DFT results

We ran r2SCAN on C_O + H near the a-Al$_{2}$O$_{3}$/bixbyite-In$_{2}$O$_{3}$(001) interface (6.2 Å from interface 1, on the bixbyite In$_{2}$O$_{3}$ side) (remark: one site in one model; includes a wider rearrangement of the stack; an unsure charge correction; its depth differs with its charge; the passivant doesn't stay bonded at the defect; not checked against measurements) and found that its binding energy (positive if bound) relative to interstitial H 7.3 Å into the bixbyite In2O3 (Fermi level at the VBM of bixbyite In2O3) is -0.91 eV and its binding energy (positive if bound) relative to interstitial H 7.3 Å into the bixbyite In2O3 (Fermi level at mid-gap of bixbyite In2O3) is -0.91 eV.